formula  space group  functional  remark  formation energy [eV atom⁻¹]
Nb2AgC  P63/mmc  LDA  -  -0.31
ReTiMo2Te8  Pmm2, No. 25  r²SCAN+rVV10  -  -0.27
Na2MgSiTe4  I-42m, No. 121  MACE-MPA-0 (machine-learned potential)  -  -0.63
YMnPb  P63/mmc  r2SCAN  -  -0.34
InGa3PAs3  Amm2  LDA  doubtful: it includes the strain energy of another functional's geometry  -0.27
BeCd2ZnSe4  R3m  PET-OMAD-S (machine-learned potential)  -  -0.58
Sr2BeAs2  Cmc21  r²SCAN+SOC  -  -1.08
LaTaPO  P4/nmm, No. 129  PBEsol  -  -1.99
LiBa2CuBi2  P-6m2, No. 187  r2SCAN  -  -0.85
CdZnSi2Sb3P  P1, No. 1  HSE06  -  -0.06
Au2CuAl  P4/mmm, No. 123  AM05  -  -0.27
BaTaP2  R-3m, No. 166  PET-OMat-S (machine-learned potential)  -  -0.76